Calculated properties

With r2SCAN+rVV10//rev-vdW-DF2, we obtain for the reaction CH3C(CH3)NH* → CH3C(CH3)N* + H* on N-terminated ε-TaN(10-11) (remark: the same calculation in rev-vdW-DF2 missed its lab check) an activation energy from the adsorbed reactant of 1.62 eV and an ETS relative to the gas-phase reactant of -1.69 eV.